Pd2TaGa [P4/mmm]; DFT-r2SCAN; L* (CIELAB colour): 76; CIELAB red-green coordinate a*: 3; CIELAB b*: 10; CIE 1976 a,b chroma: 11
Y2MgCo2 [Cmmm]; DFT-r2SCAN; cobalt electric field gradient (Vzz): -2.87 ×10²¹ V/m²; EFG asymmetry parameter η at the Co site: 0.91; magnitude of the Co quadrupole coupling constant: 29.1 MHz; frequency of the uppermost Co NQR line: 5.69 MHz
Mg₂Ni₅ZnB₂ [P4/mbm]; DFT-r2SCAN; R(450 nm): 48 %; R(550 nm): 58 %; R(633 nm): 59 %; R(650 nm): 59 %
Ba₂Pb(OH)₆ [R3̄]; r2SCAN+rVV10; magnitude of the H quadrupole coupling constant: 0.259 MHz; frequency of the uppermost H NQR line: 0.195 MHz